- substitutional Sn on Si site 2 (4 Si neighbors) in layer 4 of the a-Ti0.33(Si,Ge)0.67/Si0.5Ge0.5 contact (sample 3): DFT-r2SCAN change in volume relative to the undoped structure 7.59 Å³, energy remaining after the dopant is removed 0.00012 eV, magnitude of the residual volume change ΔV_res after dopant removal 0.13 Å³